DFT results

trigonal Al<sub>3</sub>Ga<sub>2</sub>InP<sub>6</sub> [P3m1, No. 156] was studied in rSCAN, where its formation energy from the elements equals -0.60 eV/atom.